Q: What does r2SCAN+rVV10 give for Rb<sub>2</sub>Ni<sub>2</sub>PtSe<sub>4</sub> (Fmmm, No. 69)?
A: The n-type DOS effective mass is 3.4 m₀, the effective density of states in the conduction band at room temperature is 1.6e+20 per cm³, the gap to the next-higher conduction band is 0.38 eV, the m<sub>h</sub>* is 1.7 m₀, the m*<sub>DOS</sub>,h is 4.0 m₀ and the effective DOS N<sub>v</sub> (T = 300 K) is 2e+20 per cm³.

Task: estimate the r2SCAN+U result for Li<sub>4</sub>MgNi<sub>3</sub>O<sub>8</sub> (P2/c, No. 13).
Answer: n-type DOS effective mass 1.8 m₀, effective density of states in the conduction band at room temperature 6.2e+19 per cm³, energy separation to the next conduction band of the same spin 0.00 eV, spin splitting between the conduction band edges 0.42 eV, m<sub>h</sub>* 1.4 m₀ and m*<sub>DOS</sub>,h 1.0 m₀

Task: estimate the r2SCAN+rVV10 result for C<sub>14</sub>H<sub>12</sub>F<sub>2</sub>N<sub>4</sub>O<sub>4</sub> (Cc, No. 9).
Answer: n-type DOS effective mass 12 m₀, effective density of states in the conduction band at room temperature 1e+21 per cm³, gap to the next-higher conduction band 0.00 eV, m<sub>h</sub>* 8.7 m₀, m*<sub>DOS</sub>,h 8.0 m₀ and effective DOS N<sub>v</sub> (T = 300 K) 5.7e+20 per cm³

Q: What does r2SCAN+rVV10 give for RbCaSbBr<sub>6</sub> (P312, No. 149)?
A: The n-type DOS effective mass is 1.7 m₀, the effective density of states in the conduction band at room temperature is 5.4e+19 per cm³, the gap to the next-higher conduction band is 0.30 eV, the m<sub>h</sub>* is 8.3 m₀, the m*<sub>DOS</sub>,h is 9.1 m₀ and the effective DOS N<sub>v</sub> (T = 300 K) is 6.9e+20 per cm³.

Q: What does r2SCAN+U give for KNaFeO<sub>3</sub> (C2/c, No. 15)?
A: The n-type DOS effective mass is 5.9 m₀, the effective density of states in the conduction band at room temperature is 3.6e+20 per cm³, the energy separation to the next conduction band of the same spin is 1.47 eV, the m<sub>h</sub>* is 7.1 m₀, the m*<sub>DOS</sub>,h is 9.5 m₀ and the effective DOS N<sub>v</sub> (T = 300 K) is 7.3e+20 per cm³.

Q: What does r2SCAN give for Zn(BH4)2 (I4122)?
A: The n-type DOS effective mass is 0.72 m₀, the effective density of states in the conduction band at room temperature is 1.5e+19 per cm³, the gap to the next-higher conduction band is 1.22 eV, the m<sub>h</sub>* is 1.5 m₀, the m*<sub>DOS</sub>,h is 1.4 m₀ and the effective DOS N<sub>v</sub> (T = 300 K) is 4.3e+19 per cm³.

Task: estimate the r2SCAN+rVV10 result for Mo(PO<sub>4</sub>)<sub>2</sub> (P-3m1, No. 164).
Answer: n-type DOS effective mass 0.97 m₀, effective density of states in the conduction band at room temperature 2.4e+19 per cm³, gap to the next-higher conduction band 0.30 eV, m<sub>h</sub>* 8.8 m₀, m*<sub>DOS</sub>,h 23 m₀ and effective DOS N<sub>v</sub> (T = 300 K) 2.7e+21 per cm³

Q: What does r2SCAN+rVV10 give for CuPdCl<sub>4</sub> (P-1, No. 2)?
A: The n-type DOS effective mass is 6.7 m₀, the effective density of states in the conduction band at room temperature is 4.4e+20 per cm³, the energy separation to the next conduction band of the same spin is 0.63 eV, the m<sub>h</sub>* is 2.7 m₀, the m*<sub>DOS</sub>,h is 3.0 m₀ and the effective DOS N<sub>v</sub> (T = 300 K) is 1.3e+20 per cm³.

Task: estimate the r2SCAN result for KNaAgF<sub>6</sub> (C2, No. 5).
Answer: n-type DOS effective mass 14 m₀, effective density of states in the conduction band at room temperature 1.3e+21 per cm³, spin splitting between the conduction band edges 0.33 eV, m<sub>h</sub>* 40 m₀, m*<sub>DOS</sub>,h 21 m₀ and effective DOS N<sub>v</sub> (T = 300 K) 2.4e+21 per cm³

Task: estimate the r2SCAN+rVV10 result for C26H26Cu2N8O8 (P-1).
Answer: n-type DOS effective mass 13 m₀, effective density of states in the conduction band at room temperature 1.1e+21 per cm³, energy separation to the next conduction band of the same spin 0.04 eV, spin splitting between the conduction band edges 1.06 eV, m<sub>h</sub>* 5.2 m₀ and hole mass m<sub>h</sub> along the layers 3.5 m₀

Task: estimate the r2SCAN+rVV10 result for C<sub>18</sub>H<sub>16</sub>ClNO (P2<sub>1</sub>, No. 4).
Answer: n-type DOS effective mass 2.9 m₀, effective density of states in the conduction band at room temperature 1.2e+20 per cm³, gap to the next-higher conduction band 0.17 eV, m<sub>h</sub>* 37 m₀, m*<sub>DOS</sub>,h 19 m₀ and effective DOS N<sub>v</sub> (T = 300 K) 2.1e+21 per cm³

Q: What does r2SCAN give for CsAc(CO<sub>3</sub>)<sub>2</sub> (C2/c, No. 15)?
A: The n-type DOS effective mass is 1.6 m₀, the effective density of states in the conduction band at room temperature is 4.9e+19 per cm³, the gap to the next-higher conduction band is 0.20 eV, the m<sub>h</sub>* is 9.2 m₀, the m*<sub>DOS</sub>,h is 14 m₀ and the effective DOS N<sub>v</sub> (T = 300 K) is 1.4e+21 per cm³.

Task: estimate the r2SCAN+rVV10 result for C8H16Au2N8Zn (C2/m).
Answer: n-type DOS effective mass 1.4 m₀, effective density of states in the conduction band at room temperature 3.9e+19 per cm³, gap to the next-higher conduction band 1.13 eV, m<sub>h</sub>* 0.48 m₀, m*<sub>DOS</sub>,h 2.4 m₀ and effective DOS N<sub>v</sub> (T = 300 K) 9.4e+19 per cm³

Q: What does r2SCAN+rVV10 give for C<sub>10</sub>H<sub>10</sub>Br<sub>6</sub>CuN<sub>2</sub> (P-1, No. 2)?
A: The n-type DOS effective mass is 8.9 m₀, the effective density of states in the conduction band at room temperature is 6.7e+20 per cm³, the energy separation to the next conduction band of the same spin is 0.00 eV, the spin splitting between the conduction band edges is 1.42 eV, the m<sub>h</sub>* is 11 m₀ and the m*<sub>DOS</sub>,h is 4.5 m₀.

Task: estimate the r2SCAN+rVV10 result for GaPaCl<sub>5</sub> (C2/c, No. 15).
Answer: n-type DOS effective mass 21 m₀, effective density of states in the conduction band at room temperature 2.5e+21 per cm³, energy separation to the next conduction band of the same spin 0.12 eV, m*<sub>DOS</sub>,h 29 m₀, effective DOS N<sub>v</sub> (T = 300 K) 4e+21 per cm³ and energy offset ΔE to the next same-spin valence band 1.95 eV

Q: What does r2SCAN+rVV10 give for antifluorite K2ReCl6 (Fm-3m)?
A: The n-type DOS effective mass is 2.8 m₀, the effective density of states in the conduction band at room temperature is 1.2e+20 per cm³, the energy separation to the next conduction band of the same spin is 0.17 eV, the m<sub>h</sub>* is 1.8 m₀, the m*<sub>DOS</sub>,h is 3.0 m₀ and the effective DOS N<sub>v</sub> (T = 300 K) is 1.3e+20 per cm³.

Q: What does r2SCAN+rVV10 give for C<sub>2</sub>H<sub>20</sub>CuLi<sub>2</sub>N<sub>6</sub>O<sub>22</sub>P<sub>6</sub> (P-1, No. 2)?
A: The n-type DOS effective mass is 13 m₀, the effective density of states in the conduction band at room temperature is 1.2e+21 per cm³, the energy separation to the next conduction band of the same spin is 3.09 eV, the spin splitting between the conduction band edges is 3.09 eV, the m*<sub>DOS</sub>,h is 14 m₀ and the effective DOS N<sub>v</sub> (T = 300 K) is 1.3e+21 per cm³.

Q: What does r2SCAN give for ZnCr<sub>2</sub>O<sub>7</sub> (zinc dichromate) (P2<sub>1</sub>, No. 4)?
A: The n-type DOS effective mass is 7.4 m₀, the effective density of states in the conduction band at room temperature is 5e+20 per cm³, the gap to the next-higher conduction band is 0.00 eV, the m<sub>h</sub>* is 5.0 m₀, the m*<sub>DOS</sub>,h is 8.1 m₀ and the effective DOS N<sub>v</sub> (T = 300 K) is 5.8e+20 per cm³.

Q: What does r2SCAN+U+rVV10 give for Ga<sub>2</sub>VCl<sub>8</sub> (C2/c, No. 15)?
A: The n-type DOS effective mass is 0.66 m₀, the effective density of states in the conduction band at room temperature is 1.3e+19 per cm³, the energy separation to the next conduction band of the same spin is 0.40 eV, the m<sub>h</sub>* is 48 m₀, the m*<sub>DOS</sub>,h is 18 m₀ and the effective DOS N<sub>v</sub> (T = 300 K) is 1.9e+21 per cm³.

Task: estimate the r2SCAN+rVV10 result for C<sub>9</sub>H<sub>13</sub>NO<sub>3</sub>S<sub>2</sub> (Pmn2<sub>1</sub>, No. 31).
Answer: n-type DOS effective mass 2.9 m₀, effective density of states in the conduction band at room temperature 1.2e+20 per cm³, gap to the next-higher conduction band 0.05 eV, m<sub>h</sub>* 13 m₀, m*<sub>DOS</sub>,h 9.5 m₀ and effective DOS N<sub>v</sub> (T = 300 K) 7.3e+20 per cm³

Task: estimate the r2SCAN result for Gd<sub>6</sub>TcO<sub>12</sub> (R-3, No. 148).
Answer: n-type DOS effective mass 5.9 m₀, effective density of states in the conduction band at room temperature 3.6e+20 per cm³, energy separation to the next conduction band of the same spin 0.00 eV, spin splitting between the conduction band edges 0.40 eV, m<sub>h</sub>* 8.8 m₀ and m*<sub>DOS</sub>,h 12 m₀

Q: What does r2SCAN+rVV10 give for SrAu<sub>2</sub>S<sub>2</sub> (I4<sub>1</sub>/amd, No. 141)?
A: The n-type DOS effective mass is 0.79 m₀, the effective density of states in the conduction band at room temperature is 1.8e+19 per cm³, the gap to the next-higher conduction band is 0.00 eV, the m<sub>h</sub>* is 0.63 m₀, the m*<sub>DOS</sub>,h is 1.2 m₀ and the effective DOS N<sub>v</sub> (T = 300 K) is 3.4e+19 per cm³.

Q: What does r2SCAN+rVV10 give for Cs<sub>4</sub>PuCl<sub>7</sub> (C2/m, No. 12)?
A: The n-type DOS effective mass is 7.3 m₀, the effective density of states in the conduction band at room temperature is 4.9e+20 per cm³, the energy separation to the next conduction band of the same spin is 0.05 eV, the spin splitting between the conduction band edges is 1.59 eV, the m*<sub>DOS</sub>,h is 11 m₀ and the effective DOS N<sub>v</sub> (T = 300 K) is 8.7e+20 per cm³.

Task: estimate the r2SCAN result for Na2MoO3(SeO3) (P213).
Answer: n-type DOS effective mass 10 m₀, effective density of states in the conduction band at room temperature 8.2e+20 per cm³, gap to the next-higher conduction band 0.00 eV, m<sub>h</sub>* 17 m₀, m*<sub>DOS</sub>,h 24 m₀ and effective DOS N<sub>v</sub> (T = 300 K) 3e+21 per cm³